Calculated properties

## InBaGeF (space group #129), holes
HSE06 + SOC results
Seebeck coefficient at 900 K (doping 1e+20 per cm³): 16 μV/K

## Cd$_{5}$OS$_{4}$ (space group #119), holes
HSE06 + SOC results
Seebeck coefficient at 900 K (doping 1e+18 per cm³): 749 μV/K
Seebeck coefficient at 900 K (doping 1e+19 per cm³): 550 μV/K
Seebeck coefficient at 900 K (doping 1e+20 per cm³): 354 μV/K
Seebeck coefficient at 900 K (doping 1e+21 per cm³): 169 μV/K

## KAuSe2 (space group P4/mbm), holes
HSE06 + SOC results
Seebeck coefficient at 900 K (doping 1e+18 per cm³): 762 μV/K
Seebeck coefficient at 900 K (doping 1e+19 per cm³): 566 μV/K
Seebeck coefficient at 900 K (doping 1e+20 per cm³): 371 μV/K
Seebeck coefficient at 900 K (doping 1e+21 per cm³): 195 μV/K

## Ca3(BO3)P (space group P63/mmc), electrons
HSE06 + SOC results
Seebeck coefficient at 900 K (doping 1e+18 per cm³): -654 μV/K
Seebeck coefficient at 900 K (doping 1e+19 per cm³): -459 μV/K
Seebeck coefficient at 900 K (doping 1e+20 per cm³): -284 μV/K
Seebeck coefficient at 900 K (doping 1e+21 per cm³): -146 μV/K

## molybdenum sulfide selenide (MoSeS) (space group #187), holes
r²SCAN + SOC results
remark: The undoped crystal's own electrons and holes change the coefficient by 10 μV/K or more up to 10¹⁸ per cm³ at 600 K and up to 10¹⁹ at 900 K, and the second set's often at heavier doping and lower temperature too. Those values hang on the gap, and on giving electrons and holes the same relaxation time. r2SCAN usually makes a gap too narrow. HSE06 gives these bands a gap of 0.97 eV
Seebeck coefficient at 900 K (doping 1e+18 per cm³): 7 μV/K

## 14H-silicon carbide, holes
HSE06 + SOC results
Seebeck coefficient at 900 K (doping 1e+20 per cm³): 351 μV/K
Seebeck coefficient at 900 K (doping 1e+21 per cm³): 168 μV/K

## D024 HfPd3 (space group P63/mmc), electrons
r²SCAN + SOC results
remark: The undoped crystal's own electrons and holes change the coefficient by 10 μV/K or more up to 10²¹ per cm³ at 300 K, up to 10²¹ at 600 K and up to 10²¹ at 900 K, and the second set's often at heavier doping and lower temperature too. Those values, of which some even have their sign reversed, hang on the overlap, and on giving electrons and holes the same relaxation time. HSE06 gives these bands no gap
Seebeck coefficient at 900 K (doping 1e+18 per cm³): 8 μV/K
Seebeck coefficient at 900 K (doping 1e+19 per cm³): 8 μV/K
Seebeck coefficient at 900 K (doping 1e+20 per cm³): 8 μV/K

## beta-calcium nitride, holes
HSE06 + SOC results
Seebeck coefficient at 900 K (doping 1e+18 per cm³): 856 μV/K
Seebeck coefficient at 900 K (doping 1e+19 per cm³): 658 μV/K
Seebeck coefficient at 900 K (doping 1e+20 per cm³): 460 μV/K
Seebeck coefficient at 900 K (doping 1e+21 per cm³): 262 μV/K